First-principles data

shorted metal-insulator-metal capacitor with TiC(110) electrodes and a wurtzite AlN(0001) dielectric, 8 cation layers thick, rock-salt TiC strained to match the film, single domain by PBEsol on r2SCAN+rVV10 geometries (remark: the same calculation in HSE06 missed its lab check; an electrode reconstructed; an interface reacted) => n-type SBH (polarization away from the interface) 2.22 eV, n-type Schottky barrier with polarisation pointing towards the interface 1.83 eV, p-type Schottky barrier with polarisation pointing away from the interface 1.99 eV, depth of the valence-band maximum below the electrode Fermi level (P toward the interface) 2.38 eV
polar Pca2_1 Hf0.5Zr0.5O2(111) slab between the (0001) faces of two ruthenium electrodes shorted together, 6 cation planes thick, ordered alloy, hcp Ru strained to fit the film, abrupt single-domain model, polarization counted from cubic fluorite, with Hf in place of all the outermost cations at its top interface, polarized toward the top interface by LDA on r2SCAN+rVV10 geometries (remark: the same calculation in HSE06 missed its lab check) => n-type SBH (polarization away from the interface) 1.50 eV, n-type Schottky barrier with polarisation pointing towards the interface 1.59 eV, p-type Schottky barrier with polarisation pointing away from the interface 2.46 eV, depth of the valence-band maximum below the electrode Fermi level (P toward the interface) 2.37 eV